Task: estimate the rev-vdW-DF2 result for Li2PdO2 (space group Immm, No. 71).
Answer: calculated bandgap 1.19 eV

Task: estimate the r2SCAN result for Mg4Al (space group Immm, No. 71) (remark: without LO-TO splitting).
Answer: highest-frequency Γ mode without LO–TO splitting 258 cm^-1

Q: What does rev-vdW-DF2 give for Mg2VN3 (space group C2/c, No. 15)?
A: The effective mass of electrons is 1.01 m₀.

Task: estimate the LDA result for Ti4NiCu (space group P4/mmm, No. 123).
Answer: cell volume per atom 14.0 Å³/atom

Q: What does r²SCAN+D4 give for K2LiAgThO4 (space group Cm, No. 8)?
A: The calculated bandgap is 3.00 eV.

Task: estimate the r2SCAN result for strontium orthogermanate (space group Fddd, No. 70).
Answer: lattice parameter a 6.574 Å, b-axis lattice constant 10.46 Å, cell length c 13.05 Å, crystallographic density D_x 4.615 g/cm^3, average nearest-neighbor distance 1.970 Å and average distance between Ge and its 4 nearest neighbours 1.767 Å

Task: estimate the HSE06 result for Ba2LaFeO6 (space group Fm-3m, No. 225) (remark: not the ground state).
Answer: maximum local spin moment 2.858 μB

Task: estimate the AM05 result for V3HfCN3 (space group I4mm, No. 107).
Answer: calculated bandgap 0.00 eV

Task: estimate the r2SCAN result for MnGa2O4 (space group I-4).
Answer: ω_max(Γ) of the simulation cell 724.0 cm^-1

Q: What does r2SCAN give for Ba2HfZrO6 (space group Fm-3m, No. 225) (-3% (001) biaxial strain)?
A: The total energy per atom referenced to zero strain is 34.99 meV/atom and the avg. in-plane stress (+ = tension) is -13.33 GPa.

Task: estimate the HSEsol result for ordered Cs0.5Rb1.5Te (space group P-4m2, No. 115) (remark: without LO-TO splitting).
Answer: highest-frequency Γ mode without LO–TO splitting 87 cm^-1

Q: What does SOGGA11 give for PbSn5Se6 (space group C2/m, No. 12) (remark: without LO-TO splitting)?
A: The highest-frequency Γ mode without LO–TO splitting is 152 cm^-1.